Calculated properties

1. Ba$_2$TlSbO$_6$ in P4/mmm, no. 123: PBEsol atomic volume 15 Å³/atom